La$_8$Bi$_2$As$_3$PTe$_2$ (space group C2/m, #12) | DFT-PBEsol | average volume per atom: 30.8 Å^3/atom
SrRu$_2$IrGa$_4$ (space group R-3m, #166), neutral Ga-site vacancy (4-fold site), 32 atoms/cell | optB88-vdW | average DOS within approximately ±0.4 eV of the Fermi level: 0.597 states/eV per atom
Zr4NiGa (space group P4/mcc) | PET-OMat-S (machine-learned potential) (remark: without LO-TO splitting) | highest-frequency Γ mode without LO–TO splitting: 232 1/cm
digallium pentatelluride (Ga$_2$Te$_5$) (space group I4/m, #87), Ga-site Ni, substituted fraction x = 1/8 | DFT-r2SCAN | substitution energy: 1.75 eV
Sc$_5$GeTe$_4$ (space group I4/m, #87), (100) surface plane, t$_{film}$ = 4.6 Å | DFT (LDA) | average DOS within approximately ±0.2 eV of the Fermi level: 0.892 states/eV per atom
YWN$_2$ (space group Pnma, #62), (001) surface plane, t$_{film}$ = 5.2 Å | DFT-PBEsol | WF: 4.42 eV
Zr$_2$TaSe$_5$Te (space group Cm, #8) | HSE06+D3(BJ) | average volume per atom: 23.2 Å^3/atom
TaPt$_7$ (space group C2/m, #12), neutral Ta antisite on the Pt site (next to 9 Pt and 3 Ta), Ta-rich limit, 32-atom supercell | DFT-r2SCAN | energy of formation: -1.59 eV
dichromium boride (Cr$_2$B) (space group I4/mcm, #140), B-site Ga, substituted fraction x = 1/8 | DFT-HSE06 | average DOS within approximately ±0.4 eV of the Fermi level: 0.472 states/eV per atom
HfMnIr$_2$Co$_2$Al$_2$ (space group P-4m2, #115), neutral Co antisite on the Hf site, 32-atom supercell, referenced to the pure elements | MACE-MPA-0 (machine-learned potential) | energy of formation: 2.03 eV
RhPd$_7$ (space group Fm-3m, #225), neutral Pd-site vacancy (next to 12 Pd), Rh-rich limit, 32-atom supercell | DFT-HSE06 (remark: doubtful: it includes the strain energy of another functional's geometry) | energy of formation: 1.26 eV
W$_2$AgCuAl$_8$ (space group P312, #149), neutral W-site vacancy (next to 3 Ag and 9 Al), 36-atom supercell, referenced to the pure elements | MACE-MPA-0 (machine-learned potential) | energy of formation: 0.67 eV
CdZn3S3Se (space group P3m1), neutral Cd vacancy, 32-atom cell, from the pure elements | DFT-r2SCAN | energy of formation: 3.91 eV
MnFe (space group P-6m2, #187), Fe-site Cr, substituted fraction x = 1/18 | DFT-PBEsol | substitution energy: 0.38 eV
Rb$_2$NiCl$_5$ (space group I4mm, #107), (100) surface plane, t$_{film}$ = 10.5 Å | HISS | largest atomic spin magnetic moment: 1.073 μB
TaNbCN (space group P3m1, #156), N-site O (site 3 of 3), substituted fraction x = 1/12 | DFT-HSE06 | substitution energy: -1.13 eV